Calculated properties

crystal	symmetry	system	method	remark	result	lab value
NaDyTe2	R-3m	-	HSE	4f levels left out	calculated band gap 1.77 eV	-
LiCa2Si3	P6/mmm	-	GGA-PBEsol	-	shear modulus of elasticity 40 GPa; E-modulus 96 GPa	-
Ba2MoO6Pb (110)	Cmc21	-	r²SCAN	-	surface energy 0.32 J/m²	-
CsHf8N10	R-3m	-	r2SCAN+rVV10	-	density of states at the Fermi energy 0.11 per eV per atom	-
GaGe2Bi	I-42d	(114) surface	r2SCAN+rVV10	-	surface energy 0.75 J/m²	-
La2SSe	R-3m	-	r²SCAN	-	bulk modulus B0 77 GPa	-
Cs2Hg2MgTe4 (031)	Ibam	-	r²SCAN	perhaps lowered by a distortion	surface energy 0.15 J/m²	-
S4SiZn2	C2	-	HSE	-	calculated band gap 3.40 eV	-
HfReSi (10-10)	P-62m	-	r²SCAN	-	E_vac − EF 4.24 eV	-
YAM (yttrium aluminum monoclinic)	-	-	r²SCAN	-	ρ_calc 4.51 g/cm³; formation energy ΔEcp relative to the most competing phases 20 meV atom⁻¹; atomization energy per atom 6.98 eV atom⁻¹	density 4.497 g/cm³ (ceramic, 99.5% dense, spark plasma sintered at 1800 C, Archimedes)
CoNb5 (041)	Cmmm	spin polarisation off	r²SCAN	-	E_vac − EF 3.63 eV	-
AuIr3Sn4	Pmn21	-	r²SCAN	-	formation energy -0.24 eV atom⁻¹	-